DFT results

- La4Ru4SnGeSi2 (I4mm): LDA DOS near EF (about ±0.4 eV) 0.721 states/eV per atom